DFT results

The reaction B-N + CH3OH → B-OCH3 + H-N of one molecule with one B-N bond in SiBCN glass (H atomic fraction 8%, model stoichiometry Si₂₈B₂₄N₅₄C₈H₁₀) (at one 1.44 Å bond picked as typical, with the attacked B bonded to 2 N and 1 C, and the leaving N to 2 B and 1 Si at angles of 117° and 121° to the bond, in the product) was studied in r2SCAN+rVV10 (remark: the glass is a bond-switching model; the attacked bond doesn't fully break), where its B–N distance for the scissile bond (attacked to departing atom) equals 1.71 Å, its internuclear distance r between the attacked boron and the oxygen of the attacking molecule equals 1.44 Å, its separation of the migrating hydrogen from the molecule-derived oxygen equals 3.33 Å and its distance between the leaving N and the transferred H equals 1.04 Å.